According to transition-state theory on r²SCAN+rVV10, the reaction SiH3(NSi2H6) → SiH3* + NSi2H6* at a full inhibitor layer of butanethiol (bound by BuSH → C4H9S* + ½ H2; 6.1 per nm²) on bare Cu(111) (1.48 nm² cell, gas at 10 Pa) (remark: not checked against measurements; an inhibitor lifts off the surface, over an unknown barrier; from a constrained structure, not a true saddle; includes a rearrangement of the surface; the inhibitors move aside, over an unknown barrier; with estimated vibrations) has a log10 of the prefactor of the reaction from the adsorbed state in s⁻¹ at 250 °C of 10.0 and a log10 k_fwd (k_fwd in s⁻¹, adsorbed reactant) at 250 °C of -24.3.
According to transition-state theory on r²SCAN+rVV10, the reaction [C6H6N]* + RuCpEt(CO)2 → Et* + [C6H6N]Ru(C5H5)(CO)2 (RuCpEt(CO)2 = dicarbonyl(cyclopentadienyl)(ethyl)ruthenium) at a full inhibitor layer of aniline (bound by aniline → C6H6N* + ½ H2; 4.5 per nm²) on bare TiN(100) slab (1.78 nm² cell, gas at 10 Pa) (remark: not checked against measurements; from a constrained structure, not a true saddle; with estimated vibrations) has a log10 of the prefactor of the reaction from the adsorbed state in s⁻¹ at 250 °C of 12.0 and a log10 k_fwd (k_fwd in s⁻¹, adsorbed reactant) at 250 °C of -46.6.
According to transition-state theory on r²SCAN+rVV10, the reaction MoO2Cl2 → MoO2Cl2* (between the inhibitors) at a full inhibitor layer of pyridine (bound by pyridine → C5H4N* + ½ H2; 4.6 per nm²) on bare Mo(110) (1.54 nm² cell, gas at 10 Pa) (remark: not checked against measurements; from a constrained structure, not a true saddle; the adsorbed precursor is ionized, so this holds only at about one per cell; the inhibitors move aside, over an unknown barrier; the top may be a constrained point on the way into the layer; the top may be too high; with estimated vibrations) has a log10 of the prefactor of the reaction from the adsorbed state in s⁻¹ at 400 °C of 11.8.
According to transition-state theory on r²SCAN+rVV10, the reaction [C4H9O3P]H* + MoCl5 → [C4H9O3P]MoCl4* + HCl at a full inhibitor layer of butylphosphonic acid (bound by BuPO3H2 + OH* → PC4H10O3* + H2O; 4.7 per nm²) on amorphous Ta2O5 surface with an OH density of 4.7 nm⁻² (1.27 nm² cell, gas at 10 Pa) (remark: not checked against measurements; an unconfirmed saddle; one patch of a glass that a learned potential made; the slab has a lower form; with estimated vibrations) has a log10 of the prefactor of the reaction from the adsorbed state in s⁻¹ at 400 °C of 12.4.
At the transition-state theory on r²SCAN+rVV10 level, the reaction O-H* + HfCl4 → O-HfCl3* + HCl at a full inhibitor layer of butanoic acid (bound by nPrCOOH + OH* → C4H7O2* + H2O; 5.0 per nm²) on amorphous HfO2 surface with an OH density of 6.7 nm⁻² (1.19 nm² cell, gas at 10 Pa) (remark: not checked against measurements; a lower path may exist; from a constrained structure, not a true saddle; one patch of a glass that a learned potential made; with estimated vibrations) shows a log10 of the prefactor of the reaction from the adsorbed state in s⁻¹ at 250 °C of 11.4 and a log10 k_fwd (k_fwd in s⁻¹, adsorbed reactant) at 250 °C of -16.7.
According to transition-state theory on r²SCAN+rVV10, the reaction Ta(NtBu)(NMe2)3 → Ta(NtBu)(NMe2)2* + NMe2* (Ta(NtBu)(NMe2)3 = (tert-butylimido)tris(dimethylamido)tantalum) at a full inhibitor layer of aniline (bound by aniline → C6H6N* + ½ H2; 2.7 per nm²) on clean (110) surface of tungsten (1.48 nm² cell, gas at 10 Pa) (remark: not checked against measurements; the inhibitors move aside, over an unknown barrier; with estimated vibrations) has a log10 of the prefactor of the reaction from the adsorbed state in s⁻¹ at 250 °C of 9.1 and a log10 k_fwd (k_fwd in s⁻¹, adsorbed reactant) at 250 °C of -3.8.
At the transition-state theory on r²SCAN+rVV10 level, the reaction [C4H7O]* + Ru(tmm)(CO)3 → [C4H7O]Ru(tmm)(CO)2* + CO (Ru(tmm)(CO)3 = tricarbonyl(trimethylenemethane)ruthenium) at a full inhibitor layer of butanal (bound by butanal → C4H7O* + ½ H2; 5.4 per nm²) on clean (111) surface of platinum (1.67 nm² cell, gas at 10 Pa) (remark: not checked against measurements; from a constrained structure, not a true saddle; the reference layer relaxed to a lower form; with estimated vibrations) shows a log10 of the prefactor of the reaction from the adsorbed state in s⁻¹ at 250 °C of 11.8 and a log10 k_fwd (k_fwd in s⁻¹, adsorbed reactant) at 250 °C of -28.0.
According to transition-state theory on r²SCAN+rVV10, the reaction PH2(tBu) → PH2* + tBu* (opening one of the surface's Si-Ge bonds; PH2(tBu) = (tert-butyl)phosphine) on Si0.5Ge0.5(100)(2×1) at 1 ML H coverage (one H on each dimer atom) (1.22 nm² cell, gas at 10 Pa) (remark: this method missed its lab check on sticking probabilities; a lower path may exist; one random arrangement of the alloy; with estimated vibrations) has a log10 of the prefactor of the reaction from the adsorbed state in s⁻¹ at 250 °C of 12.0 and a log10 k_fwd (k_fwd in s⁻¹, adsorbed reactant) at 250 °C of -7.8.
At the transition-state theory on r²SCAN+rVV10 level, the reaction Hf(MeCp)2Me2 → C14H19Hf* + H* (by C-H scission; Hf(MeCp)2Me2 = dimethylbis(methylcyclopentadienyl)hafnium) at a full inhibitor layer of aniline (bound by aniline → C6H6N* + ½ H2; 1.9 per nm²) on clean (0001) surface of ruthenium (1.57 nm² cell, gas at 10 Pa) (remark: not checked against measurements; with estimated vibrations) shows a log10 of the prefactor of the reaction from the adsorbed state in s⁻¹ at 250 °C of 11.2, a log10 k_fwd (k_fwd in s⁻¹, adsorbed reactant) at 250 °C of 11.6, a lg(k_rev/s⁻¹), T = 250 °C of 6.0 and a log10 of the reaction probability at 250 °C of 0.0.
According to transition-state theory on r²SCAN+rVV10, the reaction Mo(cht)(CO)2* + H2 → Mo(cht)(CO)(H2)* + CO on Cu2O(100) with 5.6 bridging OH per nm² (a model of copper's native oxide), carrying the product of Mo(cht)(CO)3 → Mo(cht)(CO)2* + CO (1.43 nm² cell, gas at 10 Pa) (remark: not checked against measurements; an unconfirmed saddle; the adsorbed and transition states count from slightly different forms of the surface; with estimated vibrations) has a log10 of the prefactor of the reaction from the adsorbed state in s⁻¹ at 250 °C of 11.6 and a log10 k_fwd (k_fwd in s⁻¹, adsorbed reactant) at 250 °C of 0.0.
According to transition-state theory on r²SCAN+rVV10, the reaction [C6H6N]* + Hf(NMe2)4 → NMe2* + [C6H6N]Hf(NMe2)3* (Hf(NMe2)4 = tetrakis(dimethylamido)hafnium) at a full inhibitor layer of aniline (bound by aniline → C6H6N* + ½ H2; 3.9 per nm²), less one molecule per cell, on bare cubic TaN(100), distorted (1.54 nm² cell, gas at 10 Pa) (remark: not checked against measurements; an upper limit; from a constrained structure, not a true saddle; its electronic state is in doubt; the ideal slab's distortion is peculiar to this cell; the true top may be higher; with estimated vibrations) has a log10 of the prefactor of the reaction from the adsorbed state in s⁻¹ at 250 °C of 6.6 and a log10 k_fwd (k_fwd in s⁻¹, adsorbed reactant) at 250 °C of -19.8.
According to transition-state theory on r²SCAN+rVV10, the reaction [C5H5N]* + Ru(tmm)(CO)3 → [C5H5N]Ru(tmm)(CO)2* + CO (Ru(tmm)(CO)3 = tricarbonyl(trimethylenemethane)ruthenium) at a full inhibitor layer of pyridine (bound by pyridine → pyridine*; 1.9 per nm²) on disordered RuO2/Ru(0001) with 3.8 OH nm⁻², a stand-in for ruthenium's native oxide (1.57 nm² cell, gas at 10 Pa) (remark: not checked against measurements; an upper limit; from a constrained structure, not a true saddle; one patch of a glass that a learned potential made; other bonds change too; the reference layer relaxed to a lower form; the true top may be higher; with estimated vibrations) has a log10 of the prefactor of the reaction from the adsorbed state in s⁻¹ at 250 °C of 12.4 and a log10 k_fwd (k_fwd in s⁻¹, adsorbed reactant) at 250 °C of -15.2.
According to transition-state theory on r²SCAN+rVV10, the reaction O-[C3H9Si]* + Ta(NtBu)(NMe2)3 → O-Ta(NtBu)(NMe2)2* + [C3H9Si]NMe2 (Ta(NtBu)(NMe2)3 = (tert-butylimido)tris(dimethylamido)tantalum) at a full inhibitor layer of (dimethylamino)trimethylsilane (bound by SiMe3(NMe2) + H* → SiC3H9* + C2H7N; 2.8 per nm²) on amorphous SiO2 surface with an OH density of 4.1 nm⁻² (1.45 nm² cell, gas at 10 Pa) (remark: not checked against measurements; from a constrained structure, not a true saddle; one patch of a glass that a learned potential made; the slab has a lower form; with estimated vibrations) has a log10 of the prefactor of the reaction from the adsorbed state in s⁻¹ at 250 °C of 11.7 and a log10 k_fwd (k_fwd in s⁻¹, adsorbed reactant) at 250 °C of -13.8.
According to transition-state theory on r²SCAN+rVV10, the reaction Ru(C6H6)(chd·H)* + H2 → RuH(C6H6)(chd·H)* + H* (with that H on an atom that held the fragment) on a-TiO2 (4.1 OH/nm²) bearing O-Ru(C6H6)(chd·H)* formed by O-H* + Ru(C6H6)(chd) → O-Ru(C6H6)(chd·H)* (1.46 nm² cell, gas at 10 Pa) (remark: not checked against measurements; a lower path may exist; one patch of a glass that a learned potential made; with estimated vibrations) has a log10 of the prefactor of the reaction from the adsorbed state in s⁻¹ at 250 °C of 13.0 and a log10 k_fwd (k_fwd in s⁻¹, adsorbed reactant) at 250 °C of 1.7.
At the transition-state theory on r²SCAN+rVV10 level, the reaction Mo(cht)(CO)2* + H2 → Mo(cht)(CO)(H2)* + CO on β-Si3N4(0001) with 6.0 OH and 6.0 NH per nm², carrying the product of Mo(cht)(CO)3 → Mo(cht)(CO)2* + CO (1.50 nm² cell, gas at 10 Pa) (remark: not checked against measurements; a lower path may exist; the precursor's own reaction is doubtful; the slab has a lower form) shows a log10 of the prefactor of the reaction from the adsorbed state in s⁻¹ at 250 °C of 10.5 and a log10 k_fwd (k_fwd in s⁻¹, adsorbed reactant) at 250 °C of -4.7.
At the transition-state theory on r²SCAN+rVV10 level, the reaction CoCp2 → Co(C5H5)* + C5H5* (CoCp2 = bis(cyclopentadienyl)cobalt) at a full inhibitor layer of aniline (bound by aniline → C6H6N* + ½ H2; 2.0 per nm²), less one molecule per cell, on clean (0001) surface of cobalt (1.47 nm² cell, gas at 10 Pa) (remark: not checked against measurements; from a constrained structure, not a true saddle; the top may be a constrained point on the way into the layer; with estimated vibrations) shows a log10 of the prefactor of the reaction from the adsorbed state in s⁻¹ at 250 °C of 11.6 and a log10 k_fwd (k_fwd in s⁻¹, adsorbed reactant) at 250 °C of 6.4.
According to transition-state theory on r²SCAN+rVV10, the reaction Hf(NMe2)4 → C8H23HfN4* + H* (by C-H scission; Hf(NMe2)4 = tetrakis(dimethylamido)hafnium) at a full inhibitor layer of aniline (bound by aniline → C6H6N* + H*; 2.7 per nm²) on bare NiSi(010), in the setting Pnma, whose b is the shortest axis (1.13 nm² cell, gas at 10 Pa) (remark: not checked against measurements; the slab has a lower form; with estimated vibrations) has a log10 of the prefactor of the reaction from the adsorbed state in s⁻¹ at 250 °C of 7.0 and a log10 k_fwd (k_fwd in s⁻¹, adsorbed reactant) at 250 °C of -7.0.
At the transition-state theory on r²SCAN+rVV10 level, the reaction HfCp(NMe2)3 → Hf(C5H5)(NMe2)2* + NMe2* (HfCp(NMe2)3 = (cyclopentadienyl)tris(dimethylamido)hafnium) on w-CoO(0001) with a bridging OH density of 5.7 × 10¹⁴ cm⁻² (Co native oxide model) (1.40 nm² cell, gas at 10 Pa) (remark: this method missed its lab check on sticking probabilities; a lower path may exist; includes a rearrangement of the surface; with estimated vibrations) shows a log10 of the prefactor of the reaction from the adsorbed state in s⁻¹ at 250 °C of 13.1 and a log10 k_fwd (k_fwd in s⁻¹, adsorbed reactant) at 250 °C of 7.1.
According to transition-state theory on r²SCAN+rVV10, the reaction O-H* + Hf(NMe2)4 → O-Hf(NMe2)3* + HNMe2 (Hf(NMe2)4 = tetrakis(dimethylamido)hafnium) at a full inhibitor layer of aniline (bound by aniline + OH* → C6H6N* + H2O; 4.9 per nm²), less one molecule per cell, on wurtzite-phase ZnO(0001) hydroxylated to a coverage of 5.6 bridge-bonded OH per nm² (1.44 nm² cell, gas at 10 Pa) (remark: not checked against measurements; from a constrained structure, not a true saddle; its electronic state is in doubt; the polar slab has an unscreened field; with estimated vibrations) has a log10 of the prefactor of the reaction from the adsorbed state in s⁻¹ at 250 °C of 7.7 and a log10 k_fwd (k_fwd in s⁻¹, adsorbed reactant) at 250 °C of -28.0.
According to transition-state theory on r²SCAN+rVV10, the reaction O-[C3H9Si]* + HfCl4 → O-HfCl3* + [C3H9Si]Cl at a full inhibitor layer of (dimethylamino)trimethylsilane (bound by SiMe3(NMe2) + H* → SiC3H9* + C2H7N; 3.4 per nm²), less one molecule per cell, on amorphous InGaZnO4 surface with an OH density of 6.9 nm⁻² (1.16 nm² cell, gas at 10 Pa) (remark: not checked against measurements; one patch of a glass that a learned potential made; the slab has a lower form; with estimated vibrations) has a log10 of the prefactor of the reaction from the adsorbed state in s⁻¹ at 250 °C of 10.6.
At the transition-state theory on r²SCAN+rVV10 level, the reaction Mo(PhEt)* + H2 → MoH(PhEt·H)* on AlN(0001), with NH2 on three in four of the top Al atoms and NH3 on the rest, carrying the product of Mo(PhEt)2 → Mo(PhEt)* + PhEt (1.00 nm² cell, gas at 10 Pa) (remark: not checked against measurements; a higher saddle may lie on the way; a lower path may exist; its electronic state is in doubt; the adsorbed and transition states count from slightly different forms of the surface; the polar slab has an unscreened field; the precursor's own reaction is doubtful; the reference surface relaxed to a lower form; with estimated vibrations) shows a log10 of the prefactor of the reaction from the adsorbed state in s⁻¹ at 250 °C of 11.0 and a log10 k_fwd (k_fwd in s⁻¹, adsorbed reactant) at 250 °C of 2.8.
At the transition-state theory on r²SCAN+rVV10 level, the reaction O-[C3H9Si]* + ZnEt2 → O-ZnEt* + [C3H9Si]Et (ZnEt2 = diethylzinc) at a full inhibitor layer of (dimethylamino)trimethylsilane (bound by SiMe3(NMe2) + H* → SiC3H9* + C2H7N; 2.7 per nm²) on amorphous Al2O3 surface with an OH density of 7.2 nm⁻² (1.11 nm² cell, gas at 10 Pa) (remark: not checked against measurements; one patch of a glass that a learned potential made; the slab has a lower form; with estimated vibrations) shows a log10 of the prefactor of the reaction from the adsorbed state in s⁻¹ at 250 °C of 12.1 and a log10 k_fwd (k_fwd in s⁻¹, adsorbed reactant) at 250 °C of -5.7.
At the transition-state theory on r²SCAN+rVV10 level, the reaction NiCp2 → NiC10H10* (in which the surface's Si-Si bond parts; NiCp2 = bis(cyclopentadienyl)nickel) on silicon (100) surface, 2×1 dimer reconstruction, with one hydrogen atom on each dimer atom (1.18 nm² cell, gas at 10 Pa) (remark: this method missed its lab check on sticking probabilities; a spin crossing wasn't calculated; its electronic state is in doubt; with estimated vibrations) shows a log10 of the prefactor of the reaction from the adsorbed state in s⁻¹ at 250 °C of 11.8 and a log10 k_fwd (k_fwd in s⁻¹, adsorbed reactant) at 250 °C of -5.6.
At the transition-state theory on r²SCAN+rVV10 level, the reaction N-H* + Ru(PhEt)(Et-chd) → N-Ru(PhEt)(Et-chd·H)* (Ru(PhEt)(Et-chd) = (1-ethyl-1,4-cyclohexadiene)(ethylbenzene)ruthenium) on amorphous Si2N2O functionalized with NH2 at 1.7/nm², OH at 3.4/nm² and NH at 3.4/nm² (1.18 nm² cell, gas at 10 Pa) (remark: this method missed its lab check on sticking probabilities; a lower path may exist; its edge-sharing tetrahedra may be unusually reactive; one patch of a glass that a learned potential made; the slab has a lower form; with estimated vibrations) shows a log10 of the prefactor of the reaction from the adsorbed state in s⁻¹ at 250 °C of 12.1 and a log10 k_fwd (k_fwd in s⁻¹, adsorbed reactant) at 250 °C of -4.6.